r2SCAN run on baddeleyite-type HfO2, substitutional Mg on the Hf site complexed with an O vacancy, net charge -2, at the O lattice position having 4 Hf atoms 2.14 to 2.25 Å away (remark: such values missed their lab check) finished: oxygen 1s initial-state chemical shift in binding energy, referenced to the perfect lattice, for the atom with the 2nd highest value among 3 distinct kinds lying 3.1 Å from the centre of the defect = -0.88 eV, initial-state O 1s BE shift vs. pristine bulk (one atom at 3.1 Å from the defect center, highest-valued of 3 distinct environments there) = -0.41 eV, initial-state E_B(defective) − E_B(pristine) for O 1s, averaged over 2 atoms 3.4 Å from the defect center = -0.21 eV, defect-induced change in the 1s binding energy of one oxygen atom 4.2 Å from the center of the defect (initial-state model, relative to the perfect crystal) = -0.39 eV
r2SCAN run on alpha-quartz SiO2 [P3221], N on O's site next to interstitial Cu, charge 0 (remark: such values missed their lab check) finished: initial-state E_B(defective) − E_B(pristine) for O 1s, averaged over 2 atoms 2.6 Å from the defect center = -0.26 eV, defect-induced change in the 1s binding energy of one oxygen atom 2.8 Å from the center of the defect (initial-state model, relative to the perfect crystal) = 1.36 eV, defect-induced change in the 1s binding energy of one oxygen atom 3.0 Å from the center of the defect (initial-state model, relative to the perfect crystal) = -0.36 eV, initial-state O 1s core-level binding energy shift relative to pristine bulk for an atom 3.1 Å from the defect center (3rd highest value among 3 inequivalent site types at that distance) = -0.44 eV, oxygen 1s initial-state chemical shift in binding energy, referenced to the perfect lattice, for the atom with the 2nd highest value among 3 distinct kinds lying 3.1 Å from the centre of the defect = 0.33 eV, initial-state O 1s BE shift vs. pristine bulk (one atom at 3.1 Å from the defect center, highest-valued of 3 distinct environments there) = 0.42 eV